Simulation summary

* Ge₂SbAsF₁₀ (P1, #1): r²SCAN+rVV10 (remark: doubtful) electron band mass 1.17 m0
* ordered MoSSe₀.₅Te₀.₅ (Pm, #6): TASK electron band mass 0.71 m0
* Mo4TeS7 (R3m): r²SCAN+rVV10 electron band mass 0.70 m0
* MnCr₂O₈ (P3̄, #147), two-dimensional (2D) nanosheet, 2L: DFT-HSE06 electron band mass 2.81 m0